First-principles data

HSEsol run on InO4Ru in P2/c, #13, (001)-oriented surface, 5.2 Å thin film (remark: not the ground state) finished: largest local spin magnetic moment μ_spin = 0.539 μB
LDA run on Al2As5Ga6P3 in Pm, #6, Vac_As^{0} (site 1 of 5), 32-atom supercell finished: calculated gap between the highest occupied and lowest unoccupied levels = 0.000 eV